Calculated properties

According to r2SCAN+rVV10, a surface Si atom (bonded to 3 Co and 2 Si, and to O of the adsorbate; level with the adsorbate-free surface's top heavy atom) beside intact adsorbed acetylacetone (enol) on CoSi2(111) (bare, Si-Co-Si termination) (surface coverage 0.91 nm⁻²) has a shortest bond length Si-Co of 2.27 Å, a longest bond length Si-Co of 2.29 Å, a shortest bond length Si-Si of 2.54 Å, a longest bond length Si-Si of 2.58 Å and a bond length Si-O (to the adsorbate) of 1.70 Å.